When B19 AuCd is calculated with RPBE (remark: not checked against measurements), the areal ballistic conductance for transport normal to the (001) plane is 0.754 ×10¹⁵ S/m², the areal ballistic conductance for transport normal to the (100) plane is 0.788 ×10¹⁵ S/m², the areal ballistic conductance for transport normal to the (010) plane is 0.768 ×10¹⁵ S/m², the areal ballistic conductance for transport normal to the (110) plane is 0.771 ×10¹⁵ S/m², the areal ballistic conductance for transport normal to the (101) plane is 0.789 ×10¹⁵ S/m² and the areal ballistic conductance for transport normal to the (011) plane is 0.758 ×10¹⁵ S/m².
We ran r2SCAN on hexagonal PSb3Zr5 in P63/mcm, hexagonal (cell and coordinates from the r²SCAN meta-GGA) and found that its areal ballistic conductance for transport normal to the (0001) plane is 0.467 ×10¹⁵ S/m², its areal ballistic conductance for transport normal to the (10-10) plane is 0.338 ×10¹⁵ S/m², its areal ballistic conductance for transport normal to the (11-20) plane is 0.340 ×10¹⁵ S/m² and its areal ballistic conductance for transport normal to the (10-11) plane is 0.424 ×10¹⁵ S/m².
We ran HSE06 on LiIrAl2 in Fm-3m (r2SCAN structure) and found that its areal ballistic conductance for transport normal to the (001) plane is 0.895 ×10¹⁵ S/m², its areal ballistic conductance for transport normal to the (110) plane is 0.884 ×10¹⁵ S/m² and its areal ballistic conductance for transport normal to the (111) plane is 0.877 ×10¹⁵ S/m².
We ran HSE06 on W2B in I4/mcm (r2SCAN structure) (remark: the lattice has imaginary phonons at 295 K in one or more functionals) and found that its areal ballistic conductance for transport normal to the (001) plane is 0.898 ×10¹⁵ S/m², its areal ballistic conductance for transport normal to the (100) plane is 0.763 ×10¹⁵ S/m², its areal ballistic conductance for transport normal to the (110) plane is 0.822 ×10¹⁵ S/m², its areal ballistic conductance for transport normal to the (101) plane is 0.857 ×10¹⁵ S/m² and its areal ballistic conductance for transport normal to the (111) plane is 0.849 ×10¹⁵ S/m².
We ran r2SCAN on monoclinic AlAu in P21/m, monoclinic (remark: not checked against measurements) and found that its areal ballistic conductance for transport normal to the (001) plane is 0.644 ×10¹⁵ S/m², its areal ballistic conductance for transport normal to the (100) plane is 0.410 ×10¹⁵ S/m², its areal ballistic conductance for transport normal to the (010) plane is 0.483 ×10¹⁵ S/m², its areal ballistic conductance for transport normal to the (110) plane is 0.495 ×10¹⁵ S/m², its areal ballistic conductance for transport normal to the (101) plane is 0.562 ×10¹⁵ S/m² and its areal ballistic conductance for transport normal to the (011) plane is 0.552 ×10¹⁵ S/m².
When hexagonal CuLuSi in P63/mmc, hexagonal (cell and coordinates from the r²SCAN meta-GGA) is calculated with r2SCAN + spin-orbit coupling, the areal ballistic conductance for transport normal to the (0001) plane is 0.233 ×10¹⁵ S/m², the areal ballistic conductance for transport normal to the (10-10) plane is 0.336 ×10¹⁵ S/m², the areal ballistic conductance for transport normal to the (11-20) plane is 0.343 ×10¹⁵ S/m² and the areal ballistic conductance for transport normal to the (10-11) plane is 0.325 ×10¹⁵ S/m².
When Tl in Im-3m (r2SCAN structure) is calculated with HSE06 (remark: the lattice has imaginary phonons at 295 K in one or more functionals), the areal ballistic conductance for transport normal to the (001) plane is 0.757 ×10¹⁵ S/m², the areal ballistic conductance for transport normal to the (110) plane is 0.804 ×10¹⁵ S/m² and the areal ballistic conductance for transport normal to the (111) plane is 0.762 ×10¹⁵ S/m².
We ran LAK on ZrRuP in Pnma (r2SCAN structure, axes b < a < c) and found that its areal ballistic conductance for transport normal to the (111) plane is 0.419 ×10¹⁵ S/m².
When orthorhombic B7WY3 in Cmcm, orthorhombic (r2SCAN-relaxed structure, a < c < b) is calculated with r2SCAN + spin-orbit coupling, the areal ballistic conductance for transport normal to the (111) plane is 0.121 ×10¹⁵ S/m².
We ran r2SCAN on tetragonal HgPPd5 in P4/mmm, tetragonal (cell and coordinates from the r²SCAN meta-GGA) and found that its areal ballistic conductance for transport normal to the (001) plane is 0.559 ×10¹⁵ S/m², its areal ballistic conductance for transport normal to the (100) plane is 0.500 ×10¹⁵ S/m², its areal ballistic conductance for transport normal to the (110) plane is 0.540 ×10¹⁵ S/m², its areal ballistic conductance for transport normal to the (101) plane is 0.532 ×10¹⁵ S/m² and its areal ballistic conductance for transport normal to the (111) plane is 0.541 ×10¹⁵ S/m².
We ran r2SCAN on ZrPdSb in Pnma (r2SCAN structure, axes b < a < c) and found that its areal ballistic conductance for transport normal to the (111) plane is 0.254 ×10¹⁵ S/m².
When tetragonal Ge3IrLa in I4mm, tetragonal (cell and coordinates from the r²SCAN meta-GGA) is calculated with r2SCAN + spin-orbit coupling, the areal ballistic conductance for transport normal to the (001) plane is 0.358 ×10¹⁵ S/m², the areal ballistic conductance for transport normal to the (100) plane is 0.297 ×10¹⁵ S/m², the areal ballistic conductance for transport normal to the (110) plane is 0.288 ×10¹⁵ S/m², the areal ballistic conductance for transport normal to the (101) plane is 0.319 ×10¹⁵ S/m² and the areal ballistic conductance for transport normal to the (111) plane is 0.300 ×10¹⁵ S/m².
When orthorhombic BiK2Sn in Pbcm, orthorhombic (r²SCAN geometry, c < a < b setting) is calculated with PBEsol (remark: without dispersion, so weakly bound layers or chains may lie too far apart), the areal ballistic conductance for transport normal to the (111) plane is 0.139 ×10¹⁵ S/m².
When cubic NTa (cell and coordinates from the r²SCAN meta-GGA) is calculated with PBEsol (remark: the lattice has imaginary phonons at 295 K in one or more functionals), the areal ballistic conductance for transport normal to the (001) plane is 1.48 ×10¹⁵ S/m², the areal ballistic conductance for transport normal to the (110) plane is 1.65 ×10¹⁵ S/m² and the areal ballistic conductance for transport normal to the (111) plane is 1.69 ×10¹⁵ S/m².
We ran PBEsol on epsilon-AuSn2 (crystal structure from r²SCAN, cell edges a, b, c in order of increasing length) and found that its areal ballistic conductance for transport normal to the (001) plane is 0.257 ×10¹⁵ S/m², its areal ballistic conductance for transport normal to the (100) plane is 0.341 ×10¹⁵ S/m², its areal ballistic conductance for transport normal to the (010) plane is 0.338 ×10¹⁵ S/m², its areal ballistic conductance for transport normal to the (110) plane is 0.342 ×10¹⁵ S/m², its areal ballistic conductance for transport normal to the (101) plane is 0.328 ×10¹⁵ S/m² and its areal ballistic conductance for transport normal to the (011) plane is 0.318 ×10¹⁵ S/m².
When cubic NbO in Pm-3m, cubic (cell and coordinates from the r²SCAN meta-GGA) is calculated with r2SCAN, the areal ballistic conductance for transport normal to the (001) plane is 0.685 ×10¹⁵ S/m², the areal ballistic conductance for transport normal to the (110) plane is 0.667 ×10¹⁵ S/m² and the areal ballistic conductance for transport normal to the (111) plane is 0.650 ×10¹⁵ S/m².
When Ca3Au4 in R-3 (r2SCAN structure) is calculated with PBEsol, the areal ballistic conductance for transport normal to the (0001) plane is 0.350 ×10¹⁵ S/m², the areal ballistic conductance for transport normal to the (10-10) plane is 0.317 ×10¹⁵ S/m², the areal ballistic conductance for transport normal to the (11-20) plane is 0.315 ×10¹⁵ S/m² and the areal ballistic conductance for transport normal to the (10-11) plane is 0.349 ×10¹⁵ S/m².
When orthorhombic GePtZr in Pnma, orthorhombic (geometry optimized at the r²SCAN level, axis convention b < a < c) is calculated with LAK (remark: its Fermi surface is small, so slight doping could change this greatly), the areal ballistic conductance for transport normal to the (111) plane is 0.0475 ×10¹⁵ S/m².
When MoCoB in Pnma (r2SCAN structure, axes b < a < c) is calculated with r2SCAN + spin-orbit coupling, the areal ballistic conductance for transport normal to the (001) plane is 0.176 ×10¹⁵ S/m², the areal ballistic conductance for transport normal to the (100) plane is 0.185 ×10¹⁵ S/m², the areal ballistic conductance for transport normal to the (010) plane is 0.250 ×10¹⁵ S/m², the areal ballistic conductance for transport normal to the (110) plane is 0.235 ×10¹⁵ S/m², the areal ballistic conductance for transport normal to the (101) plane is 0.186 ×10¹⁵ S/m² and the areal ballistic conductance for transport normal to the (011) plane is 0.246 ×10¹⁵ S/m².
We ran LAK on hexagonal Ge6MgNi6 in P6/mmm, hexagonal (cell and coordinates from the r²SCAN meta-GGA) and found that its areal ballistic conductance for transport normal to the (0001) plane is 0.742 ×10¹⁵ S/m², its areal ballistic conductance for transport normal to the (10-10) plane is 0.425 ×10¹⁵ S/m², its areal ballistic conductance for transport normal to the (11-20) plane is 0.428 ×10¹⁵ S/m² and its areal ballistic conductance for transport normal to the (10-11) plane is 0.527 ×10¹⁵ S/m².
We ran r2SCAN + spin-orbit coupling on D019 AlLa3 (cell and coordinates from the r²SCAN meta-GGA) and found that its areal ballistic conductance for transport normal to the (0001) plane is 0.376 ×10¹⁵ S/m², its areal ballistic conductance for transport normal to the (10-10) plane is 0.530 ×10¹⁵ S/m², its areal ballistic conductance for transport normal to the (11-20) plane is 0.525 ×10¹⁵ S/m² and its areal ballistic conductance for transport normal to the (10-11) plane is 0.469 ×10¹⁵ S/m².
When orthorhombic CaCdPd in Pnma, orthorhombic (geometry optimized at the r²SCAN level, axis convention b < a < c) is calculated with HSE06, the areal ballistic conductance for transport normal to the (111) plane is 0.523 ×10¹⁵ S/m².
We ran LAK on orthorhombic Ca2Ge3Li in Pnnm, orthorhombic (r²SCAN geometry, c < a < b setting) and found that its areal ballistic conductance for transport normal to the (001) plane is 0.304 ×10¹⁵ S/m², its areal ballistic conductance for transport normal to the (100) plane is 0.120 ×10¹⁵ S/m², its areal ballistic conductance for transport normal to the (010) plane is 0.0392 ×10¹⁵ S/m², its areal ballistic conductance for transport normal to the (110) plane is 0.0914 ×10¹⁵ S/m², its areal ballistic conductance for transport normal to the (101) plane is 0.285 ×10¹⁵ S/m² and its areal ballistic conductance for transport normal to the (011) plane is 0.283 ×10¹⁵ S/m².
When orthorhombic MgPd2 in Pnma, orthorhombic (geometry optimized at the r²SCAN level, axis convention b < a < c) is calculated with HSE06, the areal ballistic conductance for transport normal to the (001) plane is 0.464 ×10¹⁵ S/m², the areal ballistic conductance for transport normal to the (100) plane is 0.468 ×10¹⁵ S/m², the areal ballistic conductance for transport normal to the (010) plane is 0.284 ×10¹⁵ S/m², the areal ballistic conductance for transport normal to the (110) plane is 0.383 ×10¹⁵ S/m², the areal ballistic conductance for transport normal to the (101) plane is 0.473 ×10¹⁵ S/m² and the areal ballistic conductance for transport normal to the (011) plane is 0.336 ×10¹⁵ S/m².